Computed values

Cr1 Pt2 W1 in No. 65 by optB86b-vdW+SOC (remark: not the ground state) → density of states N(E) averaged over approximately EF ± 0.2 eV 0.956 states/eV per atom, largest local spin magnetic moment μ_spin 1.864 μ_B, largest absolute orbital contribution to an atom's magnetic moment 0.019 μ_B
Ca2B2SiO7 in P-421m by vdW-DF3-opt2 → computed VBM–CBM gap 5.81 eV
Cu1 Ge2 Mn1 Sr1 in No. 119, under uniaxial strain of +2% in the [001] direction by HSEsol → density of states N(E) averaged over approximately EF ± 0.2 eV 0.219 states/eV per atom, spin polarization ratio near the Fermi energy 28.14 %, largest local spin magnetic moment μ_spin 4.198 μ_B
Cd4 S3 Te3 Zn2 in No. 156 by r2SCANh → computed smallest direct gap 1.081 eV
Cu2 O3 S1 in No. 14 by GGA-PBEsol → V/N 11.2 Å^3/atom
Cd1 F4 Pb1 in No. 123 by LAK (remark: doubtful: it includes the strain energy of another functional's geometry) → E_f -2.77 eV per atom
Co1 Mo7 in No. 229 by HSE → V/N 15.1 Å^3/atom
Bi2 In1 O6 Y1 in No. 7 by r²SCAN (remark: doubtful) → hole effective mass mh* harmonically averaged over directions 2.217 mₑ
Al1 B4 N5 in No. 119, (100) in-plane biaxial strain of -0.5% by LAK → effective mass of electrons 0.51 mₑ
Al6 Cu3 Pt1 Ru2 in No. 123 by HSE → density of states N(E) averaged over approximately EF ± 0.4 eV 0.219 states/eV per atom
Hf3 O8 Sn1 in No. 115 by MACE-MPA-0 (machine-learned potential) → V/N 11.4 Å^3/atom
MgZrPd2 in Fm-3m by HSE → V/N 17.3 Å^3/atom
NbRu5Ge4 in P4/mmm by PET-OMat-S (machine-learned potential) → lowest zone-center optical phonon frequency (negative if imaginary) 38.77 cm⁻¹
NaHf2N3 in P-3m1 by HSE → effective mass of electrons 0.61 mₑ
La4 N2 O3 in No. 12, (001) in-plane biaxial strain of +2.4% by GGA-PBEsol → E_strain 8.982 meV/atom, half-trace of the in-plane stress tensor (compression negative) 3.222 GPa
Al3 Ga1 Mn4 Nb4 Ni4 in No. 215 by WC → density of states N(E) averaged over approximately EF ± 0.4 eV 0.845 states/eV per atom